LaMnNbO6 (P312)
functional: DFT (r2SCAN)
minimum optical phonon frequency ω_min at the Γ point (imaginary modes negative): 74.63 cm-1

Ba2HfS2Te2 (I4/mmm, No. 139)
functional: DFT (r2SCAN)
minimum optical phonon frequency ω_min at the Γ point (imaginary modes negative): 51.51 cm-1

ordered AlP0.625Sb0.375 (Pm, No. 6), (010) plane strained biaxially by +2.25%, remaining dimensions unchanged
functional: MACE-MPA-0+D3(BJ) (machine-learned potential)
minimum optical phonon frequency ω_min at the Γ point (imaginary modes negative): 49.40 cm-1

TaMoInC (P-3m1, No. 164)
functional: MACE-MPA-0 (machine-learned potential)
minimum optical phonon frequency ω_min at the Γ point (imaginary modes negative): 49.96 cm-1

ordered In0.25Ga0.75P0.75As0.25 (R3m, No. 160)
functional: PET-OMat-S (machine-learned potential)
minimum optical phonon frequency ω_min at the Γ point (imaginary modes negative): 41.82 cm-1

SrPt2SiAl (I-4m2, No. 119)
functional: HSE03
minimum optical phonon frequency ω_min at the Γ point (imaginary modes negative): 95.49 cm-1

V4CuGa (Cmmm)
functional: DFT (PBEsol)
minimum optical phonon frequency ω_min at the Γ point (imaginary modes negative): 54.67 cm-1

RbAgTe (P-6m2, No. 187)
functional: PET-OMAD-S (machine-learned potential)
minimum optical phonon frequency ω_min at the Γ point (imaginary modes negative): 57.87 cm-1

SrGaN (P4/nmm, No. 129), -3% uniaxial deformation along [100], cell otherwise fixed
functional: MACE-MPA-0 (machine-learned potential)
minimum optical phonon frequency ω_min at the Γ point (imaginary modes negative): 62.77 cm-1

RhPdZnAl (P4mm), +3% uniaxial strain along [110]
functional: PET-MAD-S 1.6 (machine-learned potential)
minimum optical phonon frequency ω_min at the Γ point (imaginary modes negative): 107.7 cm-1

CaInSiH (P3m1, No. 156), in the CaInGeH lattice
functional: PET-MAD-S 1.6 (machine-learned potential)
minimum optical phonon frequency ω_min at the Γ point (imaginary modes negative): 118.9 cm-1

Cs2Al2P2S (C2/m)
functional: HSE12s+SOC
minimum optical phonon frequency ω_min at the Γ point (imaginary modes negative): 49.98 cm-1

Al4GeSiO10 (Amm2)
functional: SevenNet-0+D3(BJ) (machine-learned potential)
minimum optical phonon frequency ω_min at the Γ point (imaginary modes negative): 153.7 cm-1

Ba2SrSO6 (Fm-3m, No. 225)
functional: DFT (PBEsol)
minimum optical phonon frequency ω_min at the Γ point (imaginary modes negative): 113.2 cm-1
one-third of the trace of the high-frequency dielectric tensor: 4.197
n_avg (long-wavelength limit, mean over directions): 2.049
birefringence (ne − no): 0.000

Au3CuAg2 (C2/m, No. 12), +3% uniaxial deformation along [010], cell otherwise fixed
functional: DFT (r2SCAN)
minimum optical phonon frequency ω_min at the Γ point (imaginary modes negative): 54.55 cm-1

CsAuMgTe2 (Cmme, No. 67), ε_biax = +3% in the (010) plane
functional: DFT (r2SCAN)
minimum optical phonon frequency ω_min at the Γ point (imaginary modes negative): 10.58 cm-1